Computed values

orthorhombic scandium zinc germanide (Sc2Zn3Ge) in Pmm2, no. 25 / r²SCAN / free-carrier plasma frequency: 4.21 eV / Fermi velocity v_F (rms): 4.48 ×10⁵ m/s / ρλ: 13.4 ×10⁻¹⁶ Ω m² / minimum plasma energy ħω_p: 3.54 eV / largest intraband plasma frequency: 5.01 eV / product of resistivity and electron mean free path along the most favourable axis: 9.78 ×10⁻¹⁶ Ω m²
YAu2Zn2Ga2 in R-3m / r²SCAN / free-carrier plasma frequency: 5.58 eV / Fermi velocity v_F (rms): 8.20 ×10⁵ m/s / ρλ: 13.5 ×10⁻¹⁶ Ω m² / minimum plasma energy ħω_p: 4.58 eV / largest intraband plasma frequency: 6.02 eV / product of resistivity and electron mean free path along the most favourable axis: 11.7 ×10⁻¹⁶ Ω m²
ScMg2HfPd4 in R-3m / r²SCAN / free-carrier plasma frequency: 5.99 eV / Fermi velocity v_F (rms): 6.40 ×10⁵ m/s / ρλ: 9.20 ×10⁻¹⁶ Ω m² / minimum plasma energy ħω_p: 5.97 eV / largest intraband plasma frequency: 6.03 eV / product of resistivity and electron mean free path along the most favourable axis: 9.08 ×10⁻¹⁶ Ω m²
orthorhombic Sc5SeS4 in Immm, no. 71 / r²SCAN / free-carrier plasma frequency: 5.82 eV / Fermi velocity v_F (rms): 6.64 ×10⁵ m/s / ρλ: 10.1 ×10⁻¹⁶ Ω m² / minimum plasma energy ħω_p: 5.44 eV / largest intraband plasma frequency: 6.25 eV / product of resistivity and electron mean free path along the most favourable axis: 8.99 ×10⁻¹⁶ Ω m²